{"formula": "Cr3Be3C", "sg": "Fd-3m", "case": "(111) surface", "xc": "learned potential, on a structure that it relaxed and DFT didn't", "Cl adsorption energy from a machine-learned potential (geometry optimized with that potential, not DFT) [eV]": -2.28, "adsorption energy of OH predicted by a machine-learned interatomic potential on its own optimized structure, with no DFT optimization [eV]": -1.91, "Cl adsorption energy minus OH adsorption energy from a machine-learned potential (geometry optimised with that potential, not DFT) [eV]": -0.38}